Computed values

α-cristobalite SiO$_{2}$(101) with 4.9 single Si-OH groups per nm², reaction O-ZrCl3* + H2O + H2O → O-ZrCl2(OH)* + HCl + H2O (co-reactant's ligand exchange; following O-H* + ZrCl4 → O-ZrCl3* + HCl; the grafted Zr is bonded to one O and one OH of the surface), 1.63 nm² surface cell; rev-vdW-DF2//r2SCAN+rVV10 (remark: not checked against measurements); co-adsorption energy of the two molecules in the initial state, with negative values meaning binding -1.71 eV; net reaction energy including product desorption, from separated reactants to separated products 0.23 eV; E$_{rxn}$ with the gaseous product still adsorbed, relative to the separated reactants -0.69 eV; ΔE$_{des}$ for release of both gas-phase products 0.92 eV